Simulation summary

HSE06 run on WAs [Pnma] finished: calculated band-gap energy = 0.0 eV
PBEsol run on ErPd2Sn, (110) film, about 9 Å thick, with Li for the outermost Er finished: calculated band-gap energy = 0.0 eV